compound  case  functional  remark  electron affinity (from the bulk band edge, face with the higher vacuum level) [eV]  electron affinity (from the bulk band edge, face with the lower vacuum level) [eV]
Pca2_1 ZrO2 (100) slab in vacuum (3 cation layers)  uncapped clean surfaces, c-axis polar  r²SCAN+rVV10  not checked against measurements; it may have no barrier to the lower form; only metastable; the k-mesh can miss a band edge  3.48  3.24